Simulation summary

According to B3LYP-D4/C-PCM, the second transition state in the aqueous cleavage of the Si-C bond of Si(OH)F2-CH3 (a cluster model of a low-k organosilicate) by two HF (3 further explicit waters, etchant at 1 mol/L, its parts already together, associative path; at this point: Si-C breaks and 3 H transfers) has a distance between the central Si and the leaving C of 2.107 Å and an imaginary frequency (absolute value) of 1332 1/cm.

At the B3LYP-D4/C-PCM level, the third transition state in the aqueous cleavage of the Si-C bond of SiF3-CH2F (a cluster model of a low-k film, as made or after a plasma) by HF2⁻ (3 further explicit waters, etchant at 1 mol/L, associative path; at this point: Si-C breaks and 2 H transfers) shows a distance between the central Si and the leaving C of 2.318 Å and an imaginary frequency (absolute value) of 1288 1/cm.